Simulation summary

DFT (PBEsol) predicts that substitutional Re on the Cu site at the 1/2⟨110⟩ 60° dislocation in cubic Cu in Fm-3m (dislocation with b = 1/2⟨110⟩ lying along ⟨110⟩ in the (111) slip plane, defect–image distance 7.6 Å along the line) has a dNN(Re) at the dislocation core of 2.5 Å, a Löwdin charge on Re at the dislocation core of -0.58 e, a distance from the dislocation core center to the most stable site of 3.5 Å and a percentage excess in Voronoi volume at its preferred site in the pristine core of 5.9 %.
RPBE predicts that Re substituting for Co at the basal ⟨a⟩ edge dislocation in hexagonal Co in P63/mmc (b = 1/3⟨11-20⟩, ξ ∥ ⟨1-100⟩, gliding on (0001), periodic images of the defect 8.7 Å apart along the line) has a dNN(Re) at the dislocation core of 2.51 Å, a Löwdin charge on Re at the dislocation core of -0.13 e, a Hirshfeld-projected atomic moment of rhenium at the dislocation core of 0.40 Bohr magnetons, a distance from the dislocation core center to the most stable site of 5.4 Å and a percentage excess in Voronoi volume at its preferred site in the pristine core of 4.3 %.